crystal & space group & system & functional & remark & result \\
\hline
caesium hexachlorogermanate & Fm-3m, cubic & S substitutional on Cl & r²SCAN+rVV10 with HSE06 band edges & - & unpaired electrons (charge +3) 0.00; unpaired electrons (charge +1) 0.00; unpaired electrons (charge 0) 1; unpaired electrons (charge -1) 0.00 \\
BO9Tb3W & P63, hexagonal & Tb-on-W antisite defect & r²SCAN with HSE06 band edges & - & unpaired electrons outside 4f shells (charge +1) 0.00; unpaired electrons outside 4f shells (charge 0) 1; unpaired electrons outside 4f shells (charge -1) 0.00; unpaired electrons outside 4f shells (charge -2) 1; unpaired electrons outside 4f shells (charge -3) 0.00 \\
SrMgB2O5 & P21/c & Al on Mg's site & r²SCAN with HSE06 band edges & - & transition level above valence band (+1/-1) 5.39 eV; transition level below conduction band (+1/-1) 1.23 eV \\
tricalcium dinitride & R-3c, rhombohedral & native N interstitial & DD-RSH-CAM & - & transition level above valence band (+1/0) 1.62 eV; transition level below conduction band (+1/0) 0.41 eV; transition level above valence band (0/-1) 1.84 eV; transition level below conduction band (0/-1) 0.19 eV \\
YNi4B & P6/mmm & (0001) surface, ending in YNi2 over 3 Ni & r2SCAN & - & work function 4.2 eV \\
ordered CuIn0.5Ga0.5Se2 & I-4, tetragonal & (101)-oriented surface, Se-terminated, with In, Se and Ga beneath, from the bulk band edges & HSE06 & - & ionization energy 5.6 eV \\
WMo & Fd-3m & (100) surface, ending in half a plane of WMo over WMo & r2SCAN & - & outer atoms move out from slab middle (Mo) -0.27 Å; outer atoms move out from slab middle (W) -0.28 Å \\
Cu4NiS7Si2 & P1, triclinic & (102)-oriented surface, terminated by Cu2.5NiSi2 (out of Cu4NiSi2), with 7 S beneath, from the bulk band edges & r2SCAN & - & ionization energy 4.8 eV \\
defect-spinel aluminium sulphide & - & N substitutional on S, 16h position, fractional coordinates 0, 0.01, 0.75 & r²SCAN with HSE06 band edges & further charges may be stable & unpaired electrons (charge 0) 1; unpaired electrons (charge -1) 0.00 \\
Nb2NiP & P21/m, monoclinic & (10-1)-oriented surface, P-terminated, with Nb beneath & r2SCAN & - & outer atoms move out from slab middle (P) -0.01 Å \\
BBa2FN2 & Pnma, orthorhombic & F vacancy & r²SCAN with HSE06 band edges & - & unpaired electrons (charge +1) 0.00; unpaired electrons (charge 0) 1; unpaired electrons (charge -1) 0.00 \\
GeSe3Si & C2/m, monoclinic & P substitutional on Si & r²SCAN+rVV10 with HSE06 band edges & - & zero phonon line (electron capture at charge +1) 0.86 eV; relaxation energy (electron capture at charge +1) 0.57 eV; mean phonon energy (electron capture at charge +1) 23 meV; lower bound on the Huang Rhys factor (electron capture at charge +1) 24.6; classical barrier to nonradiative capture (electron capture at charge +1) 0.03 eV \\
InGa2N3 & Cmc21 & (310) surface, ending in InGa2N2 over N, from the bulk band edges & HSE06 & - & electron affinity 3.9 eV \\
S7Tb5 & C2/m, monoclinic & (010)-oriented surface, S7Tb5-terminated, with S7Tb5 beneath & r2SCAN & - & tensile surface stress averaged over directions 0.7 N/m \\
K3NbSe4 & Pnma, orthorhombic & W substitutional on Nb, at the chemical potential limit most favorable to the defect & r²SCAN+rVV10 with HSE06 band edges & - & formation energy with Fermi level at valence band top (charge +1) -1.64 eV; formation energy with Fermi level at valence band top (charge 0) 0.01 eV; formation energy with Fermi level at valence band top (charge -1) 2.42 eV \\
FeB-type thorium monosilicide & - & (101)-oriented surface, terminated by half a plane of Th, with Th beneath & r2SCAN & - & work function 2.8 eV \\